First-principles data

We ran CCSD(T)//ωB97X-D3(BJ) on the gas-phase ion-pair formation e⁻ + ZnCpCl → ZnCp⁺ + Cl⁻ + e⁻ (remark: not checked against measurements) and found that its thermochemical onset at 0 K is 8.37 eV. When the gas-phase reaction WOCl4 + CH3CH(CH3)OH → WO(CH3CH(CH3)O)Cl3 + HCl is calculated with CCSD(T)//ωB97X-D3(BJ) (remark: the same calculation in ωB97M-V missed its lab check on transition metals' reaction enthalpies), the ΔH_rxn at 298 K is -46.5 kJ/mol. When a C atom (in C9H9O3Ru; bonded to O and Ru) of the adsorbed product of the step Ru(dmbd)(CO)3 → C9H9O3Ru* + H* (Ru(dmbd)(CO)3 dissociates at a C-H bond of one of the diene's methyls; dmbd = 2,3-dimethylbutadiene) on Pt(111)-(2×2) with 0.25 ML of O in fcc sites (coverage 0.94 per nm²) is calculated with r2SCAN+rVV10 (remark: the program warned about the relaxation's electronic state; the product may have lower forms), the bond length d(C-O) is 1.14 Å, the bond length d(C-Ru) is 1.86 Å and the z − z(top heavy atom of the adsorbate-free surface) is 2.6 Å. We ran ωB97M-V//r2SCAN+rVV10 on the ligand transfer F* + SiHCl(CH3)2 → Cl* + SiHF(CH3)2, which hands Cl to a top Ca atom (originally bonded to 7 F) on (111)-oriented CaF2 surface (1.52 nm² cell) (remark: not checked against measurements) and found that its adsorption energy of the reactant in the initial state, negative when bound is -0.42 eV, its net reaction energy including product desorption, relative to the separated reactants is -0.58 eV, its reaction energy to the adsorbed products, referenced to the separated reactants, excluding desorption is -1.03 eV and its ΔE_des of the gaseous product is 0.45 eV. When surface-hydroxylated (111)-oriented MgO with 13.1 OH/nm² in bridging positions, modified by adsorption of 4.4 HCl/nm² (0.92 nm² cell) is calculated with r2SCAN+rVV10 (remark: a rebuilt layer, which a real surface needn't reach), the nbb,broken per simulation cell is 6. When the etch step *ZrF2 + *O + HF(g) + HF(g) → *ZrF2-F + *O-H + HF(g) (HF splitting its H-F bond over ZrF2 and O, with a second HF as the proton's relay) on fluorinated monoclinic ZrO2(001), with 7.5 bridging F per nm² (1.07 nm² cell) is calculated with r2SCAN+rVV10, the HOMO level of the slab before the etch step (E_vac = 0) is -8.13 eV, the lowest unoccupied level of the slab relative to the vacuum level before reaction is -3.71 eV, the E_HOMO of the reacted slab (E_vac = 0, any gas product removed) is -8.20 eV and the lowest unoccupied eigenvalue of the reacted slab, referenced to the vacuum level, with no gas-phase products present is -3.79 eV. We ran r2SCAN with HSE06 band edges on a Ta_i center in orthorhombic Si2CN4 (Aea2) (with chemical potentials relative to the elements of -3.38 eV for Ta) (remark: a lower state may be missing; the host itself is unstable; the chemical potentials are unsure; not checked against measurements) and found that its E_form at the VBM (q = +1) is 3.14 eV, its E_form at the VBM (q = -1) is 8.54 eV and its E_form at the VBM (q = -2) is 13.99 eV. When the aqueous cleavage of the Ti-N bond of Ti(NH2)3-NHTi(NH2)3 (a cluster model of a nitrogen-rich nitride of Ti) by HO2⁻ (keeping its O-O bond) (3 further explicit waters, etchant at 1 mol/L, a path on which the metal first binds the new group) is calculated with ωB97M-V/C-PCM//B3LYP-D4 (remark: this method missed its lab check; in ωB97M-V/SMD it lies below a neighboring minimum, so is no barrier from that side; includes the metal's uptake of water; the metal may hold too few waters; forms with a further bridge, which can be much lower, were left out), the Gibbs energy ΔG of transition state 2 (transfer of hydrogen) relative to the infinitely separated reactants at 25 °C is -266.8 kJ/mol. When the transition state of the gas-phase oxidative addition TaHCp2 + N2H4 → TaH(NH2)2Cp2 (triplet path, step 1 of 2) is calculated with ωB97X-D3(BJ), the length of the N-N bond cleaved in the reaction is 1.44 Å, the Mayer bond order of the N-N bond cleaved in the reaction is 0.97, the Ta···N separation for the shorter bond made in the reaction is 2.23 Å, the tantalum–nitrogen Mayer bond order for the shorter bond formed during the reaction is 0.49, the internuclear distance R(Ta–N) for the longer bond formed on going from reactants to products is 2.58 Å and the Mayer bond order (MBO) of the longer Ta–N bond made in the reaction is 0.16. We ran r2SCAN molecular dynamics on one impact of a neutral 50 eV Ar atom on amorphous Al2O3 (bare surface) (incident along the normal, on a line that passes 0.83 Å from O 1.5 Å below the top and 1.21 Å from Al 1.9 Å below the top, slab at 0 K, depths below the host's highest atom, negative above it) (remark: one trajectory, not a mean; a learned potential made the glass) and found that its projectile kinetic energy Ek at time 26.5 fs is 12.18 eV, its projectile kinetic energy Ek at time 36.1 fs is 7.55 eV, its projectile kinetic energy Ek at time 70.1 fs is 1.70 eV, its projectile kinetic energy Ek at time 113.7 fs is 2.24 eV, its projectile kinetic energy Ek at time 217.4 fs is 0.18 eV and its projectile kinetic energy Ek at time 298.7 fs is 0.14 eV. We ran ωB97M-V/SMD//B3LYP-D4 on the aqueous cleavage of the Si-N bond of Si(NHSiH3)F2-NHSiH3 (a cluster model of silicon nitride) by H2F3⁻ (3 further explicit waters, etchant at 1 mol/L, associative path) (remark: this method missed its lab check; rough, as its top isn't a saddle; ωB97M-V's Si-N barriers are far below those from measured etch rates) and found that its free energy of activation ΔG_act (25 °C, max. rise from reactants or any prior minimum) is 54.4 kJ/mol and its base-10 logarithm of the per-bond Eyring rate in s⁻¹ at 25 °C and an etchant concentration of 1 mol L⁻¹ is 3.3. We ran r2SCAN meta-GGA on polar o-ZrO2 with 6.25% of the cations replaced by Er and 1.56% of the O sites left vacant as compensation ((111) film at +2% biaxial strain, one quasi-random Zr30Er2O63 cell, uniform polarization reversal with oxygen crossing the cation planes, through Pbcm) (remark: the same calculation in r2SCAN+rVV10 missed its lab check; real films switch at far lower fields) and found that its homogeneous-switching coercive field from the path's steepest slope, forward is 17.2 MV/cm and its intrinsic switching field from the maximum slope of the energy path, backward is 16.0 MV/cm. When B-N bond hydrolysis (aq) of the BN cluster model B(NH2)(OH)-NHB(NH2)2 (3 further explicit waters, in pure water, associative path) is calculated with ωB97M-V/SMD//B3LYP-D4 (remark: this method missed its lab check), the ΔG‡ component at 25 °C from the electronic energy in vacuum is 27.7 kJ/mol, the implicit-solvent correction to the activation free energy at 25 °C is 6.0 kJ/mol, the ZPE contribution to ΔG‡ at 25 °C is 1.6 kJ/mol, the thermal enthalpy contribution to the Gibbs free energy of activation at 25 °C is -6.4 kJ/mol and the −TΔS‡ at 25 °C is 56.9 kJ/mol. We ran RPBE//rev-vdW-DF2 on the reaction Al(C2H5)2I* → Al(C2H5)I* + C2H5* on Al/Cu-terminated η2-CuAl(001) (axes b < c < a) and found that its Ea from the adsorbed reactant is 0.10 eV and its transition-state energy relative to the gas-phase reactant is -0.59 eV. We ran HSE06 hybrid DFT on Ca on Al's site next to S on N's site in wurtzite AlN (P63mc) (in its lowest form at each charge) (remark: not checked against measurements) and found that its ΔEf (q = 0) at a hydrostatic volume change ΔV/V0 = -1.5% is 480 meV, its ΔEf (q = 0) at a hydrostatic volume change ΔV/V0 = +1.5% is -469 meV, its ΔE_form (-2% biaxial strain, (001) plane, q = 0) is 1160 meV, its ΔE_form (+2% biaxial strain, (001) plane, q = 0) is -1128 meV, its formation enthalpy change of the defect in charge state 0 with uniaxial loading along [100] to -1% strain, preferred orientation is 200 meV and its formation enthalpy change of the defect in charge state 0 with uniaxial loading along [100] to +1% strain, preferred orientation is -207 meV. We ran harmonic transition-state theory on RPBE//rev-vdW-DF2 on the (CH3)3CNH2* → CH3C(CH2)(CH3)NH2* + H* step on the (0001) facet of Ru precovered with 0.6 p-cymene per nm² (1.59 nm² cell, cymene: p-cymene) (remark: may be too fast, as any rise to the separated fragments isn't counted) and found that its base-10 logarithm of the forward reaction rate constant in s⁻¹ at 200 °C is 4.3, its base-10 logarithm of the forward reaction rate constant in s⁻¹ at 300 °C is 5.7 and its base-10 logarithm of the forward reaction rate constant in s⁻¹ at 400 °C is 6.7. We ran LC-ωPBE-D3(BJ)/SMD//B3LYP-D4 on the reaction in which Br2 in water oxidizes the indium–arsenic bond of the InAs model cluster In(OH)2(H2O)-AsH2 (3 further explicit waters, etchant at 1 mol/L, multistep oxidation) (remark: this method missed its lab check; no saddle was found, so a constrained structure stands in for it; includes the metal's uptake of water; the metal may hold too few waters) and found that its free energy of TS1 with respect to the isolated reactants, As-Br bond formation plus Br-Br rupture, 25 °C is 2.3 kJ/mol. We ran TASK on r2SCAN geometries on Be-doped InAlP2 (P-4m2, 3.12% of In sites substituted, 3.4×10²⁰ cm⁻³) (ordered alloy, periodic array of neutral dopants, at the undoped r2SCAN lattice, no spin-orbit coupling) (remark: not checked against measurements) and found that its energy of the conduction-band valley at fractional position 0.21 along the Γ→Z line relative to the conduction-band minimum, undoped host is 0.109 eV, its doping-induced change in the energy of the conduction valley at 0.21 of the way along Γ→Z relative to the CBM is -0.014 eV, its Ec(R) − E_CBM in the undoped host is 0.103 eV and its change upon doping in the energy offset of the R conduction valley from the CBM is -0.011 eV. When a Re_Ga center in monoclinic Ga2O3 (on the Ga site with 4 O neighbours at a mean 1.84 Å, net spin 0 μB at charge +4 and 1 μB at charge +3, in a metastable form at charge +3) is calculated with HSE06 hybrid DFT (remark: one vibration describes it poorly; from an extrapolated curve; such barriers missed their lab check, and real ones can be far lower), the classical barrier to electron trapping by the defect in charge state +4, from configuration-coordinate curves is 1.22 eV. We ran DFT (PBEsol) on V_Ga-mediated Y_Ga diffusion in 3C-GaP (path: the lowest for long-range travel, charge -3) (remark: not checked against measurements) and found that its lowest eigenvalue of the saddle-point elastic dipole tensor relative to the orientation-averaged ground state (positive for lattice expansion) is -8.6 eV, its intermediate principal component of the activation elastic dipole, saddle point minus orientation-averaged ground state (positive if it expands the crystal) is 2.6 eV and its highest principal value of the activation elastic dipole tensor (saddle point minus orientation-averaged ground state, positive for expansion) is 4.6 eV. When a short-circuited Mo(110)/Hf0.5Zr0.5O2(001)/Mo(110) capacitor with a polar Pca2_1 film (8 cation planes thick, ordered alloy, bcc Mo strained to fit the film, abrupt single-domain model, polarization counted from cubic fluorite, with Pt in place of the metal of the electrode's first plane at its top interface, polarized toward the top interface) is calculated with PBEsol on r2SCAN+rVV10 geometries (remark: the same calculation in HSE06 missed its lab check; an electrode reconstructed), the electron barrier Φe at the interface with negative bound polarization charge is 1.57 eV, the electron barrier height for polarization directed toward the interface is 2.87 eV, the EF − EV at the interface that the polarisation points away from is 2.52 eV and the p-type Schottky barrier with polarisation pointing towards the interface is 1.23 eV. We ran rev-vdW-DF2 on Co(Me-amd)2 adsorbed on Si-terminated CoSi2(111) precovered with 8.1 Cl per nm² (1.49 nm² cell, Me-amd: N,N'-dimethylacetamidinate) (remark: this method missed its lab check on clean surfaces; the surface itself rearranges; includes a transfer of charge that depends on the cell, and is probably overstated) and found that its adsorbate binding energy (negative = attractive) is -1.76 eV. We ran ωB97M-V//ωB97X-D3(BJ) on the gas-phase dissociative electron attachment e⁻ + Co(CO)2(NO)(py) → Co(CO)2(py)⁻ + NO (py: pyridine) (remark: not checked against measurements; spin-contaminated; a ground state's spin is unsure) and found that its thermochemical onset at 0 K is 1.15 eV. We ran r2SCAN+rVV10 on the band of the antisymmetric Hf-N stretch of N bonded to two C and Hf (mixed with the N-C stretch of CH2 bonded to C and N; one mode per cell) at the reacting site after the step Ge-H* + Hf(NEtMe)4 → Ge-Hf(NEtMe)3* + HNEtMe on hydrogen-terminated germanium (100)-(2×1) with one hydrogen atom at each end of every dimer (1.3 nm² cell) (remark: the product may have lower forms) and found that its bond length averaged over the stretching bonds is 2.006 Å, its Cartesian harmonic force constant k coupling the two atoms along their bond is 19.9 eV/Å² and its portion of the band attributable to the stated motion is 39 %. When an O atom (neighbours In at 2.08 Å (which has 4 O), In at 2.10 Å (6 O), In at 2.15 Å (5 O); 2.6 Å from the defect) at an O vacancy holding two H (charge 0; as two H on metals; the missing O was bonded to 2 In and 2 Ga; nearest metals Ga at 2.2 Å, In at 2.3 Å, In at 2.4 Å, Ga at 2.5 Å and In at 3.4 Å) in a-In–Ga–Zn–O with cation ratio In:Ga:Zn = 2:3:1 is calculated with LAK on r2SCAN geometries (remark: such values missed their lab check; a learned potential made the glass), the ¹⁷O NMR quadrupolar coupling parameter C_Q is 4.50 MHz and the ηQ is 0.24. When polar o-ZrO2 with 6.25% of the cations replaced by Ga and 1.56% of the O sites left vacant as compensation ((001) film at +3% biaxial strain, one quasi-random Zr30Ga2O63 cell, lowest unconstrained path found for polarization reversal in 32 formula units) is calculated with HSE06 on r2SCAN+rVV10 geometries (remark: not checked against measurements; the polar phase is strongly distorted), the polarisation switching barrier is 56.8 meV per formula unit. When an O atom (bonded to 2 Ga and 1 Zn; 2.72 Å from the defect) at interstitial H (charge -1; as a hydroxyl; nearest metals Zn at 2.4 Å, Ga at 2.4 Å, Ga at 2.6 Å, Ga at 2.8 Å and Zn at 3.1 Å) in amorphous In-Ga-Zn oxide (In:Ga:Zn = 1:3:6) is calculated with HSE06 on r2SCAN geometries (remark: such values missed their lab check; a learned potential made the glass; metals trap two of the electrons, and in HSE06 such forms are almost never as stable as charge +1), the ¹⁷O NMR quadrupolar coupling parameter C_Q is 5.14 MHz. When a C atom (bonded to N and 4 Ti of the surface) of reacted CF (split into C (on N and Ti) and F (on Ti)) on bare TiN(100) (coverage 0.86 per nm²) is calculated with r2SCAN ΔSCF on r2SCAN+rVV10 geometries (remark: its lab check passed, but had no case like this; other products may be lower), the BE(C 1s) relative to the Fermi edge with single-line experimental calibration is 283.26 eV. We ran B3LYP-D4/C-PCM on the aqueous cleavage of the Si-N bond of Si(OSiH3)2(NH2)-NHSiH3 (a cluster model of silicon oxynitride) by HF2⁻ with NH4⁺ (3 further explicit waters, etchant at 1 mol/L, its parts already together, associative path) (remark: this method missed its lab check; probably overstates the barrier, as another protonated group would leave first; ωB97M-V's Si-N barriers are far below those from measured etch rates) and found that its Gibbs energy change at 25 °C on going from the structure at the foot of the ωB97M-V barrier to the one at its top is 42.7 kJ/mol. When N on O's site with added H near the interface of amorphous HfO2 on amorphous In2O3 (5.5 Å into the amorphous In2O3 from interface 1) is calculated with HSE06 hybrid DFT (remark: one site in one model; the passivant doesn't stay bonded at the defect; this method missed its lab check), the isotropic 14N hyperfine splitting constant of the atom bearing the most spin density, in the +5 charge state is 48.5 MHz. When the reaction H2(g) + Cl* → H* + HCl(g) (exchange with a surface group; the molecule's H atom bonds to the surface group's Cl atom, and the rest of the molecule stays on the surface) at a surface In atom on otherwise clean InSb(110) surface (a neighbouring Sb bears H, 1.80 nm² cell) is calculated with r2SCAN+rVV10 (remark: not checked against measurements), the ΔE‡ (from the adsorbed state) is 1.01 eV, the ETS − E(separated reactants) is 0.92 eV, the energy barrier of the reverse surface reaction, from adsorbed products is 0.11 eV and the ΔE‡_overall, largest rise from any state to a subsequent one, desorption step included is 1.40 eV. We ran HSE06 at r2SCAN's lattice on Te_As–N_As in ZB GaAs (charge +1, Cs symmetry, local vibrational mode: the 2nd highest of 3) and found that its harmonic mode frequency ω (64-site supercell, Brillouin zone sampled at one point) is 455 cm-1.